Computed values

formula	space group	method	ΔH_mix relative to CsGaSbH (P3m1) and CsGaAsH (P3m1) [meV atom⁻¹]
Cs3Ga3Sb2AsH3	#146	LAK	2.139